Calculated properties

Al7BN8 (No. 8), B-site Sr, an ordered alloy
functional: HSE
minimum Sr–N interatomic distance in charge state +1: 2.33 Å
off-centre displacement of the Sr atom at charge +1: 0.18 Å
minimum Sr–N interatomic distance in charge state 0: 2.34 Å
off-centre displacement of the Sr atom at charge 0: 0.10 Å
minimum Sr–N interatomic distance in charge state -1: 2.35 Å
off-centre displacement of the Sr atom at charge -1: 0.14 Å